Calculated properties

aqueous [Hf(C3H6NO2)(OH)3(H2O)], distorted octahedral, singlet, ligand bound by 1 amine N and 1 carboxyl O; ligand, in any protonation state: β-alaninate
functional: B3LYP-D4/C-PCM with no outer waters
d(Hf–O_carboxyl): 2.126 Å
Hf–N(amine) bond length: 2.387 Å
shortest distance from Hf to a coordinated hydroxide oxygen: 2.002 Å
longest Hf–OH bond: 2.025 Å
bond length R(Hf–OH₂): 2.349 Å